Simulation summary

Task: estimate the PET-OMAD-S (machine-learned potential) result for the (11-20) surface of rhombohedral LiSn<sub>3</sub>BiTe<sub>5</sub> in #160 (4.4 Å thick film).
Answer: surface energy 0.24 J/m2

Q: What does HISS give for the (001) surface of tetragonal LiYS<sub>2</sub> in #141 (11.0 Å thick film) (remark: doubtful: it includes the strain energy of another functional's geometry)?
A: The surface energy is 0.52 J/m2.